First-principles data

According to r2SCAN+rVV10, CaPb3Se4 (Pm-3m) has a formation enthalpy of -1.07 eV atom⁻¹. At the r2SCAN+rVV10 level, half-Heusler VCoSb shows a formation enthalpy of -0.19 eV atom⁻¹. At the r²SCAN level, Ge3 La1 Sc2 (P2₁, monoclinic) shows a formation enthalpy of -0.84 eV atom⁻¹. According to r²SCAN, Li2 N5 Ti2 V1 (P-1, triclinic) has a formation enthalpy of -1.37 eV atom⁻¹. At the r2SCAN+U+rVV10 level, F3 Mn2 N1 (F-43m, cubic) shows a formation enthalpy of -1.71 eV atom⁻¹. At the r²SCAN level, Ir1 Mg2 O4 (P2/m, monoclinic) shows a formation enthalpy of -2.05 eV atom⁻¹. According to r2SCAN+rVV10, O5 Si1 Sn2 Zn1 (P1, triclinic) has a formation enthalpy of -1.98 eV atom⁻¹. According to r²SCAN, Ag1 O6 Os1 Sr3 (R-3c, rhombohedral) has a formation enthalpy of -2.18 eV atom⁻¹. At the r2SCAN+rVV10 level, AlHTe (P63/mmc) shows a formation enthalpy of -0.20 eV atom⁻¹. According to r2SCAN+rVV10, O9 Ru2 Si2 (P1, triclinic) has a formation enthalpy of -1.90 eV atom⁻¹. At the r²SCAN level, C2 Ca1 Fe1 (Amm2, orthorhombic) shows a formation enthalpy of -0.06 eV atom⁻¹. According to r2SCAN+rVV10, LaNbF7 (P1) has a formation enthalpy of -3.82 eV atom⁻¹.